First-principles data

At the HSE06 on r2SCAN geometries level, an O atom (bonded to 2 Ga and 2 Zn; 3.23 Å from the defect) at an O vacancy holding one H (charge +1; as H on metal; the missing O was bonded to 4 Zn; nearest metals Zn at 1.8 Å, Zn at 2.1 Å, Zn at 2.7 Å, Zn at 2.8 Å and Ga at 3.5 Å) in amorphous oxide with a metal composition of In:Ga:Zn = 1:3:6 (remark: such values missed their lab check; a learned potential made the glass) shows a C_Q (e²qQ/h) of ¹⁷O of 3.38 MHz.

According to r2SCAN meta-GGA, an O atom (bonded to 1 In and 2 Zn; to 1 In, 1 Ga and 2 Zn without the defect; 1.75 Å from the defect) at an O vacancy (charge +2; the missing O was bonded to 1 In, 1 Ga and 1 Zn; nearest metals Ga at 1.8 Å, Zn at 2.1 Å, In at 2.4 Å, Zn at 3.3 Å and In at 3.4 Å) in amorphous oxide with a metal composition of In:Ga:Zn = 5:1:3 (remark: such values missed their lab check; a learned potential made the glass) has a C_Q (e²qQ/h) of ¹⁷O of 4.29 MHz and a quadrupolar asymmetry parameter ηQ of 0.61.